DFT results

Task: estimate the r2SCAN meta-GGA result for Hf₃Zn₄Al₂ (C2/m).
Answer: states at Fermi level with spin-orbit coupling 0.38 per eV per atom and cohesive energy with spin-orbit coupling 3.83 eV/atom